Computed values

compound & system & method & remark & log10 of the equilibrium fractional coverage by the intact molecule, ignoring reactions (250 °C) \\
\hline
amorphous SiO$_2$ surface bearing 4.1 OH groups per nm² & tetrakis(dimethylamido)molybdenum adsorbed on a full inhibitor layer of (dimethylamino)trimethylsilane (bound by SiMe3(NMe2) + H* → SiC3H9* + C2H7N; 2.8 per nm²), less one molecule per cell,, 1.45 nm² supercell, gas pressure 10 Pa & transition-state theory on optB88-vdW//r2SCAN+rVV10 & not checked against measurements; one patch of a glass that a learned potential made; the slab has a lower form; with estimated vibrations & -6.4 \\